Relaxed structures from a DFT study of the gas-phase protolysis Ru(MeCp)2 + CH3OH → Ru(CH3O)(MeCp) + MeCpH; MeCpH: 1-methylcyclopentadiene

They can include metastable forms and fragments. Learned potentials proposed many of the starting structures.

A free molecule (7 C, 10 H, 1 O and 1 Ru atoms, singlet), relaxed in ωB97X-D3(BJ):
19
pbc="F F F"
Ru 0.42 -0.255 1.056
C -0.669 0.317 -1.887
H -0.004 1.182 -2.026
H -1.637 0.685 -1.515
H -0.835 -0.15 -2.872
C -0.069 -0.661 -0.923
C -0.784 -1.564 -0.055
H -1.868 -1.629 0.039
C 0.17 -2.363 0.657
H -0.062 -3.116 1.41
C 1.472 -1.964 0.251
H 2.412 -2.356 0.638
C 1.335 -0.913 -0.714
H 2.154 -0.392 -1.212
C -0.425 2.676 1.416
H -1.327 2.897 2.015
H 0.315 3.475 1.604
H -0.702 2.704 0.346
O 0.104 1.428 1.771

The products' complex (13 C, 18 H, 1 O and 1 Ru atoms, singlet), relaxed in ωB97X-D3(BJ):
33
pbc="F F F"
Ru 0.45 0.335 0.081
C -2.475 1.523 -0.866
H -2.462 0.53 -1.344
H -3.126 1.481 0.02
H -2.891 2.262 -1.57
C -1.075 1.879 -0.479
C -0.592 2.178 0.814
H -1.191 2.196 1.724
C 0.823 2.399 0.729
H 1.479 2.655 1.56
C 1.212 2.301 -0.647
H 2.216 2.437 -1.046
C 0.059 1.947 -1.383
H 0.017 1.758 -2.454
C -1.273 -1.764 1.845
H -1.269 -2.723 2.391
H -1.926 -1.875 0.966
H -1.694 -0.989 2.504
C 0.103 -1.403 1.381
C 0.929 -2.307 0.473
H 1.387 -3.154 1.022
C 1.932 -1.247 0.044
H 2.676 -1.389 -0.743
C 2.137 -0.361 1.14
H 2.988 0.302 1.3
C 0.977 -0.467 1.987
H 0.775 0.133 2.875
C -0.084 -1.189 -2.415
H -0.845 -1.709 -3.032
H 0.268 -0.314 -3.004
H 0.787 -1.875 -2.332
O -0.64 -0.853 -1.186
H 0.326 -2.698 -0.353
